DFT results

We ran DFT (PBEsol) on Rh₂AgCu₃ [P4/mmm] and found that its transverse acoustic velocity vT in polycrystalline form is 2.270 km/s and its Debye temperature from elastic constants is 323.4 K. When Al₃PAs₂ [P6₃mc] is calculated with DFT (PBEsol), the transverse acoustic velocity vT in polycrystalline form is 3.492 km/s and the Debye temperature from elastic constants is 412.9 K. We ran DFT (PBEsol) on LaLu₃Se₄F₄ [Imm2] and found that its transverse acoustic velocity vT in polycrystalline form is 2.445 km/s and its Debye temperature from elastic constants is 310.3 K. We ran MACE-MPA-0 (machine-learned potential) on Sr2Ca3Bi2O2 [P-4m2] and found that its transverse acoustic velocity vT in polycrystalline form is 2.241 km/s and its Debye temperature from elastic constants is 247.1 K. When Be2Zn2SeTe3 [Cm] is calculated with DFT (PBEsol), the transverse acoustic velocity vT in polycrystalline form is 2.459 km/s and the Debye temperature from elastic constants is 284.6 K. We ran DFT (PBEsol) on Mg₂PdO₄ [Cmmm] and found that its transverse acoustic velocity vT in polycrystalline form is 3.910 km/s and its Debye temperature from elastic constants is 583.1 K. When Ag₅Co [P4/mmm] is calculated with DFT (PBEsol), the transverse acoustic velocity vT in polycrystalline form is 1.956 km/s and the Debye temperature from elastic constants is 262.1 K. When La₂OTeS [Ima2] is calculated with MACE-MPA-0 (machine-learned potential), the transverse acoustic velocity vT in polycrystalline form is 1.690 km/s and the Debye temperature from elastic constants is 193.1 K. When LiCd₂InTe₃Se [Cm] is calculated with PET-MAD-S 1.6+D3(BJ) (machine-learned potential), the transverse acoustic velocity vT in polycrystalline form is 1.589 km/s and the Debye temperature from elastic constants is 167.7 K. When Ba₂Y₂Li₃Ag [I4mm] is calculated with SevenNet-l3i5 (machine-learned potential) (remark: doubtful: it relaxed to a cell whose proportions differ from the given one's by over 8%), the transverse acoustic velocity vT in polycrystalline form is 1.323 km/s and the Debye temperature from elastic constants is 139.1 K. When GeSi4C5 [P3m1] is calculated with DFT (PBEsol), the transverse acoustic velocity vT in polycrystalline form is 6.821 km/s and the Debye temperature from elastic constants is 1017 K. We ran DFT (PBEsol) on CsSnF2Br [Cm] and found that its transverse acoustic velocity vT in polycrystalline form is 0.986 km/s and its Debye temperature from elastic constants is 106.2 K. We ran DFT (PBEsol) on Y4S2TeSeH4 [C2/m] and found that its transverse acoustic velocity vT in polycrystalline form is 3.556 km/s and its Debye temperature from elastic constants is 463.6 K. We ran DFT (r2SCAN) on Al₂B₄N₃P₃ [C222] and found that its transverse acoustic velocity vT in polycrystalline form is 6.322 km/s and its Debye temperature from elastic constants is 960.3 K. When NaLuPoTe [R3m] (1 + 1 superlattice) is calculated with DFT (PBEsol), the transverse acoustic velocity vT in polycrystalline form is 1.637 km/s and the Debye temperature from elastic constants is 172.4 K. When HgIn₂PbCl₄ [C2/m] is calculated with DFT (PBEsol), the transverse acoustic velocity vT in polycrystalline form is 1.196 km/s and the Debye temperature from elastic constants is 130.8 K. We ran DFT (PBEsol) on La2Pd2Ge [Immm] and found that its transverse acoustic velocity vT in polycrystalline form is 1.874 km/s and its Debye temperature from elastic constants is 224.3 K. We ran SevenNet-0 (machine-learned potential) on Ir₂CrGaO₈ [Immm] and found that its transverse acoustic velocity vT in polycrystalline form is 2.987 km/s and its Debye temperature from elastic constants is 450.6 K. When CaCu₂GeS₄ [I222] is calculated with DFT (PBEsol), the transverse acoustic velocity vT in polycrystalline form is 2.012 km/s and the Debye temperature from elastic constants is 249.7 K. When Y₄ScInN₆ [Pm] is calculated with PET-MAD-S 1.6 (machine-learned potential), the transverse acoustic velocity vT in polycrystalline form is 4.140 km/s and the Debye temperature from elastic constants is 568.4 K. We ran PET-OMAD-S (machine-learned potential) on Y₂TaNbO₈ [C2] and found that its transverse acoustic velocity vT in polycrystalline form is 3.276 km/s and its Debye temperature from elastic constants is 474.9 K. When Si₄GeSn₃ [Cmm2] is calculated with DFT (PBEsol), the transverse acoustic velocity vT in polycrystalline form is 2.929 km/s and the Debye temperature from elastic constants is 330.0 K. We ran PET-OMAD-S (machine-learned potential) on Sr₂Mg₄Bi₃Sb [Amm2] and found that its transverse acoustic velocity vT in polycrystalline form is 1.245 km/s and its Debye temperature from elastic constants is 135.1 K. We ran DFT (PBEsol) on Pb2Hg4Se3S3 [P1] (remark: doubtful: it relaxed to a cell whose proportions differ from the given one's by over 8%) and found that its transverse acoustic velocity vT in polycrystalline form is 1.014 km/s and its Debye temperature from elastic constants is 111.0 K.